Q: What does binary-encounter-Bethe (BEB) theory on G0W0 levels//ωB97X-D3(BJ) give for gaseous Ni(MeCp)H (name: hydrido(methylcyclopentadienyl)nickel) (remark: not checked against measurements)?
A: The total electron-impact ionization cross section at 70 eV is 18.0 Å², the total electron-impact ionization cross section at 100 eV is 17.9 Å², the total electron-impact ionization cross section at 200 eV is 14.9 Å², the total electron-impact ionization cross section at 500 eV is 9.29 Å² and the total electron-impact ionization cross section at 1000 eV is 5.79 Å².

Task: estimate the binary-encounter-Bethe (BEB) theory on Hartree-Fock orbitals with an ωB97M-V threshold result for gaseous BCl2(NC4H8) (name: dichloro(pyrrolidino)borane) (remark: not checked against measurements).
Answer: total electron-impact ionization cross section at 70 eV 19.0 Å², total electron-impact ionization cross section at 100 eV 18.6 Å², total electron-impact ionization cross section at 200 eV 14.7 Å², total electron-impact ionization cross section at 500 eV 8.61 Å² and total electron-impact ionization cross section at 1000 eV 5.21 Å²

Q: What does binary-encounter-Bethe (BEB) theory on Hartree-Fock orbitals with an ωB97M-V threshold give for gaseous TiF2Cl (name: chlorodifluorotitanium) (remark: not checked against measurements)?
A: The total electron-impact ionization cross section at 70 eV is 7.46 Å² and the total electron-impact ionization cross section at 100 eV is 7.67 Å².

Task: estimate the binary-encounter-Bethe (BEB) theory on G0W0 levels//ωB97X-D3(BJ) result for gaseous PdH2 (name: palladium dihydride) (remark: not checked against measurements; a species has a lower, rearranged form).
Answer: total electron-impact ionization cross section at 70 eV 7.21 Å², total electron-impact ionization cross section at 100 eV 7.10 Å², total electron-impact ionization cross section at 200 eV 5.85 Å², total electron-impact ionization cross section at 500 eV 3.58 Å² and total electron-impact ionization cross section at 1000 eV 2.21 Å²

Q: What does binary-encounter-Bethe (BEB) theory on G0W0 levels//ωB97X-D3(BJ) give for gaseous RuO2I (name: iododioxoruthenium) (remark: not checked against measurements)?
A: The total electron-impact ionization cross section at 70 eV is 12.7 Å², the total electron-impact ionization cross section at 100 eV is 12.5 Å², the total electron-impact ionization cross section at 200 eV is 10.1 Å², the total electron-impact ionization cross section at 500 eV is 6.08 Å² and the total electron-impact ionization cross section at 1000 eV is 3.72 Å².

Task: estimate the binary-encounter-Bethe (BEB) theory on G0W0 levels//ωB97X-D3(BJ) result for gaseous MoClBr4 (name: tetrabromochloromolybdenum) (remark: not checked against measurements).
Answer: total electron-impact ionization cross section at 70 eV 25.8 Å², total electron-impact ionization cross section at 100 eV 24.2 Å², total electron-impact ionization cross section at 200 eV 18.2 Å², total electron-impact ionization cross section at 500 eV 10.3 Å² and total electron-impact ionization cross section at 1000 eV 6.12 Å²

Q: What does binary-encounter-Bethe (BEB) theory on G0W0 levels//ωB97X-D3(BJ) give for gaseous SbMe2(OiPr) (name: isopropoxodimethylantimony) (remark: not checked against measurements)?
A: The total electron-impact ionization cross section at 70 eV is 22.0 Å², the total electron-impact ionization cross section at 100 eV is 21.2 Å², the total electron-impact ionization cross section at 200 eV is 16.5 Å², the total electron-impact ionization cross section at 500 eV is 9.57 Å² and the total electron-impact ionization cross section at 1000 eV is 5.77 Å².

Task: estimate the binary-encounter-Bethe (BEB) theory on G0W0 levels//ωB97X-D3(BJ) result for gaseous SeMe(NHtBu) (name: (tert-butylamido)(methyl)selenium) (remark: not checked against measurements).
Answer: total electron-impact ionization cross section at 70 eV 22.3 Å², total electron-impact ionization cross section at 100 eV 21.4 Å², total electron-impact ionization cross section at 200 eV 16.6 Å², total electron-impact ionization cross section at 500 eV 9.55 Å² and total electron-impact ionization cross section at 1000 eV 5.74 Å²